Computed values

r2SCAN+rVV10 run on single Cu self-adatom on Cu(111) under 1.5% biaxial compression finished: nearest-neighbour distance to Cu at the preferred adsorption site = 2.35 angstrom, vertical distance above the outermost atom of the clean surface, at the minimum-energy site = 1.83 angstrom, Bader charge in the most favourable adsorption site = 0.06 e, absolute Hirshfeld spin moment of the adatom at its most stable site = 0.00 Bohr magnetons, energy cost of moving from the fcc to the hcp hollow = 0.013 eV